First-principles data

Pb3GeSe4 (space group I4/mmm, tetragonal) by DFT-HSE06 -> calculated bandgap energy 0.51 eV
Cu2SrSe2 (space group P-3m1, trigonal) by DFT-r2SCAN -> ΔEf -0.98 eV/atom